{"compound": "CuC3N2H4Cl3", "space_group": "P-1, triclinic", "method": "r2SCAN+rVV10", "formation energy [eV per atom]": -0.34}